First-principles data

crystal; space group; case; method; remark; formation energy [eV atom⁻¹]; experimental value
MoTiSe₂Te₂; P6̄m2; -; optB88-vdW; -; -0.56; -
TiNbGe₂Si₂; F222; -; PW91; doubtful: it includes the strain energy of another functional's geometry; -0.42; -
ordered Ba₀.₅Ca₀.₅Pd₂P₂; I4/mmm; -; PET-OMAD-S (machine-learned potential); -; -0.84; -
BiTiLa₂O₆; R3; -; DFT (PBEsol); doubtful: it includes the strain energy of another functional's geometry; -2.68; -
SnC₆; P6/mmm; -; DFT (r2SCAN); doubtful: it includes the strain energy of another functional's geometry; 0.21; -
zinc-blende CdTe; F-43m; -; PET-MAD-S 1.6 (machine-learned potential); -; -0.58; formation enthalpy = -24.1 kcal/mol
AlCuCs₂Cl₆; Fm3̄m; -; PET-MAD-S 1.6 (machine-learned potential); -; -1.75; -
ordered Sn₀.₂₅Si₀.₂₅Ge₀.₅; P3m1; P3m1 order with 17% unlike pairs; rSCAN; doubtful: it includes the strain energy of another functional's geometry; 0.10; -